Computed values

Formula, Functional, Remark, "σ(Ea) of the defect diffusivity across samples, q = +1, T = 100–400 °C [eV]"
interstitial H in amorphous Sn-Zn oxide (Sn:Zn = 1:2), r2SCAN + transition-state theory, "a learned potential made the glass; the activation energy is too high, to judge by measurements on In-Ga-Zn oxides", 0.05
interstitial H in amorphous In-Ga-Sn-Zn oxide (In:Ga:Sn:Zn = 2:1:1:2), DD-PBE0 + transition-state theory with r2SCAN prefactors, "a learned potential made the glass; the activation energy is too high, to judge by measurements on In-Ga-Zn oxides", 0.22